formula; symmetry; theory; energy of mixing from AgAlO2 and AgGaO2 in the R-3m structure [meV/atom]
silver aluminum gallium oxide Ag₃AlGa₂O₆; No. 12; vdW-DF2; 3.578